a free-standing (011) film of 6 cation layers cut from polar orthorhombic (Pca21) Hf0.5Zr0.5O2, polar axis c, Hf and Zr in alternate planes, with 1 × (F⁻ added on the positive face and O replaced by F on the negative face) per 37 Å² cell / one-shot HSE06 on r²SCAN+rVV10 orbitals and geometries (remark: not checked against measurements; the k-mesh can miss a band edge) / electron affinity (from the bulk band edge, polarization's positive face) 3.49 eV / electron affinity (from the bulk band edge, polarization's negative face) 1.60 eV
isolated slab with 8 metal-atom layers built from bulk P21/c HfO2 in the (110) orientation, H2O coverage of 3 per 38 Å² on each side / one-shot HSE06 on r²SCAN+rVV10 orbitals and geometries (remark: not checked against measurements; sensitive to the arrangement of H; the k-mesh can miss a band edge) / electron affinity (from the bulk band edge, mean of both faces) 1.10 eV
I41/amd TiO2 (anatase) as a freestanding (101) slab 4 cation layers thick, (2×1) surface cell of 39 Å², 4 H2O adsorbed per side / one-shot HSE06 on r²SCAN+rVV10 orbitals and geometries (remark: not checked against measurements; some molecules are loosely bound and turn easily; sensitive to the arrangement of H; one-shot gaps come out too wide in this compound; the k-mesh can miss a band edge) / electron affinity (mean of both faces) 4.09 eV / computed band gap (counting any surface states) 4.22 eV
isolated slab with 6 metal-atom layers built from bulk P21/c ZrO2 in the (100) orientation, H2O coverage of 1 per 28 Å² on each side / one-shot HSE06 on r²SCAN+rVV10 orbitals and geometries (remark: not checked against measurements; sensitive to the arrangement of H; the k-mesh can miss a band edge) / electron affinity (from the bulk band edge, mean of both faces) 2.33 eV
7-cation-layer free-standing (001) slab of α-PbO2-structured SnO2 (Pbcn), bare slab, Miller indices for a 4.7 × 5.7 × 5.2 Å cell / one-shot HSE06 on r²SCAN+rVV10 orbitals and geometries (remark: not checked against measurements; a one-shot gap may be too wide; the k-mesh can miss a band edge) / electron affinity (mean of both faces) 6.21 eV / computed band gap (counting any surface states) 2.22 eV
(11-20)-cut slab of B4 (wurtzite, P63mc) ZnO with 8 cationic layers and vacuum on both sides, uncovered surfaces / r²SCAN+rVV10 (remark: not checked against measurements; the k-mesh can miss a band edge) / electron affinity (from the bulk band edge, mean of both faces) 5.08 eV
8-cation-layer α-Al2O3(0001) slab (corundum, R-3c) in vacuum, bare slab, Miller indices for a 4.8 × 4.8 × 13.0 Å cell / r²SCAN+rVV10 (remark: not checked against measurements; the k-mesh can miss a band edge) / electron affinity (from the bulk band edge, mean of both faces) -0.41 eV
a free-standing (11-20) film of 10 cation layers cut from wurtzite (P63mc) AlN, with 3 H2O taken up on each face per 27 Å² cell / r²SCAN+rVV10 (remark: not checked against measurements; sensitive to the arrangement of H; the k-mesh can miss a band edge) / electron affinity (from the bulk band edge, mean of both faces) 1.29 eV